DFT results

Within r2SCAN+rVV10, the reaction O-AlMeCl* + H2O + H2O → O-AlCl(OH)* + CH4 + H2O (co-reactant's ligand exchange; following O-H* + AlMe2Cl → O-AlMeCl* + CH4; the grafted Al is bonded to one O and one OH of the surface) on α-cristobalite SiO2(101) with 4.9 single silanols per nm² (1.63 nm² cell) is found to have a lower bound on the transition state's imaginary frequency of 713 cm-1.
The etch step (*Si)3SiCl + MeOH(g) → (*Si)3Si(OCH3) + HCl(g) (MeOH replacing Cl) on Si(111) surface with each topmost Si atom bonded to one Cl atom (computational cell spanning 1.15 nm² in the surface plane) was studied in r2SCAN+rVV10 (remark: so low a frequency is only rough), where its lower bound on the transition state's imaginary frequency equals 175 cm-1.
Within r2SCAN+rVV10, the etch step (*N)2(*NH)SiBr + HF(g) → (*N)2(*NH)SiF + HBr(g) (HF replacing Br) on (0001) surface of β-Si3N4 terminated by NH2 (6.0 nm⁻²) and NH (6.0 nm⁻²) (computational cell spanning 1.50 nm² in the surface plane) (remark: so low a frequency is only rough) is found to have a lower bound on the transition state's imaginary frequency of 69 cm-1.
Within r2SCAN+rVV10, the reaction SiH4(g) + H* → SiH3* + H2(g) (exchange with a surface group; the molecule's Si atom gives one of its own H atoms to the leaving group, and takes the surface's) at a surface Ge atom on H-covered Ge(110) (1.36 nm² cell) is found to have a lower bound on the transition state's imaginary frequency of 1036 cm-1.
The reaction Si3H8(g) + H* → SiH3* + Si2H6(g) (exchange with a surface group; the molecule's Si atom gives one of its own H atoms to the leaving group, and takes the surface's) at a surface Si atom on H-covered Si0.5Ge0.5(001)-2×1, strained to the lattice of Si (−2.0%) (2.36 nm² cell) was studied in r2SCAN+rVV10 (remark: one random arrangement of the alloy), where its lower bound on the transition state's imaginary frequency equals 39 cm-1.